{"formula": "CrBr2", "sg": "C2/m", "xc": "HSE06", "theoretical band gap [eV]": 2.91}
{"formula": "monoclinic KAlSi₂O₆", "sg": "P2₁", "xc": "r2SCAN", "density [g/cm³]": 2.42, "energy above competing phases [meV/atom]": 45, "cohesive energy [eV/atom]": 6.08, "measured": "KAlSi2O6 (leucite, I41/a): cohesive energy 5.7718 eV per atom (atomization enthalpy at 298 K, thermochemical enthalpies); KAlSi2O6 (leucite, tetragonal, I41/a): density 2.47 g/cm³"}
{"formula": "nantokite (CuCl)", "xc": "r²SCAN+rVV10", "hole mass in the heaviest direction [mₑ]": 1.67, "holes' distance to the next band at their edge [eV]": 0.00, "electrons' least distance to the next band, among the states near their edge [eV]": 5.00, "holes' least distance to the next band, among the states near their edge [eV]": 0.00, "measured": "hole mass 2.01 m_e (from emission band temperature shift, exciton-electron collision emission)"}
{"formula": "orthorhombic AgTaS₃", "sg": "Cmcm", "xc": "HSE06", "theoretical band gap [eV]": 0.30}
{"formula": "tetragonal YbRh₂P₂", "sg": "I4/mmm", "xc": "phonons alone in PBEsol, at 300 K", "mean free path of electrons at 300 K [nm]": 8.1}
{"formula": "rhombohedral Li₃AuTe₂", "sg": "R3̄c", "xc": "HSE06", "theoretical least direct gap [eV]": 2.66}
{"formula": "trigonal ScZn₂Ga₃", "sg": "P3̄m1", "xc": "r2SCAN", "width of the hyperbolic range of photon energy [eV]": 0.00, "chroma C*": 1, "lightness L*": 89, "redness a*": 0.00, "yellowness b*": 1, "least plasma energy over polarisations [eV]": 4.01}
{"formula": "trigonal In₂Te", "sg": "P3̄m1", "xc": "PBEsol with the coupling to phonons", "Sommerfeld coefficient γ [mJ/(mol K²)]": 3.66}